Calculations on a thin (001)-oriented layer of aluminum (thickness ≈ 12 Å, Cu substituted for the outermost Al) with PBEsol yield a DOS within ~0.2 eV of E<sub>F</sub> of 0.363 states/eV per atom.
With r²SCAN, we obtain for the CaPtP(001) surface (P2<sub>1</sub>3, cubic) (film 9.3 angstroms in thickness) a DOS within ~0.2 eV of E<sub>F</sub> of 0.346 states/eV per atom.
Calculations on the (100) surface of Sr3In2Sn2 (Immm) (11.4 Å film) with PBEsol yield a DOS within ~0.2 eV of E<sub>F</sub> of 0.868 states/eV per atom.
With r2SCAN+D3(BJ)-ATM, we obtain for the Zr<sub>2</sub>Zn<sub>3</sub>(100) surface (P4/mbm, tetragonal) (film 12.9 angstroms in thickness) a DOS within ~0.2 eV of E<sub>F</sub> of 0.511 states/eV per atom.
With PBEsol, we obtain for the Sc<sub>2</sub>FeAl<sub>4</sub>Ge<sub>2</sub>(001) surface (I4/mmm, tetragonal) (film 9.4 angstroms in thickness) (remark: doubtful) a DOS within ~0.2 eV of E<sub>F</sub> of 0.337 states/eV per atom.
With PBEsol, we obtain for a thin (100)-oriented layer of MnAl<sub>3</sub> (thickness ≈ 9 Å, In substituted for the outermost Al) a DOS within ~0.2 eV of E<sub>F</sub> of 0.557 states/eV per atom, a spin polarization P close to the Fermi level of -10.66 % and a largest atomic spin magnetic moment of 2.638 μ_B.
With LDA, we obtain for the MgSc<sub>2</sub>Fe(110) surface (P4/mmm, tetragonal) (film 11.0 angstroms in thickness) a DOS within ~0.2 eV of E<sub>F</sub> of 1.091 states/eV per atom.
With vdW-DF-cx, we obtain for the AgCu(11-20) surface (R-3m, rhombohedral) (film 8.3 angstroms in thickness) (remark: doubtful) a DOS within ~0.2 eV of E<sub>F</sub> of 0.306 states/eV per atom.
Calculations on the Cr<sub>2</sub>As(100) surface (P4/nmm, tetragonal) (film 8.7 angstroms in thickness) with PBEsol (remark: doubtful) yield a DOS within ~0.2 eV of E<sub>F</sub> of 0.797 states/eV per atom, a spin polarization P close to the Fermi level of 11.02 % and a largest atomic spin magnetic moment of 2.802 μ_B.
Calculations on the La<sub>2</sub>Ni(110) surface (C2/m, monoclinic) (film 7.0 angstroms in thickness) with HSE06 yield a DOS within ~0.2 eV of E<sub>F</sub> of 0.970 states/eV per atom.
With LDA, we obtain for the (001) surface of rock-salt AgF (Fm-3m) (12.2 Å film) a DOS within ~0.2 eV of E<sub>F</sub> of 0.473 states/eV per atom.
Calculations on Cr2Rh3Pt4 (C2/m) with r²SCAN (remark: not the ground state; doubtful) yield a DOS within ~0.2 eV of E<sub>F</sub> of 0.987 states/eV per atom, a spin polarization P close to the Fermi level of 35.00 % and a largest atomic spin magnetic moment of 3.072 μ_B.
Calculations on the RuIr<sub>5</sub>Ga<sub>4</sub>(101) surface (P4/mmm, tetragonal) (film 11.2 angstroms in thickness) with v2-sregTM yield a DOS within ~0.2 eV of E<sub>F</sub> of 0.603 states/eV per atom.
With HISS, we obtain for the V<sub>2</sub>CrMn(110) surface (Fm-3m, cubic) (film 4.0 angstroms in thickness) a DOS within ~0.2 eV of E<sub>F</sub> of 0.816 states/eV per atom.
With HSE06, we obtain for the Fe<sub>10</sub>Si(100) surface (C2/m, monoclinic) (film 14.9 angstroms in thickness) a DOS within ~0.2 eV of E<sub>F</sub> of 0.333 states/eV per atom, a spin polarization P close to the Fermi level of -20.97 % and a largest atomic spin magnetic moment of 3.279 μ_B.
Calculations on the (100) surface of SrHg2In2 (I4/mmm) (9.1 Å film) with PBEsol (remark: doubtful) yield a DOS within ~0.2 eV of E<sub>F</sub> of 0.529 states/eV per atom.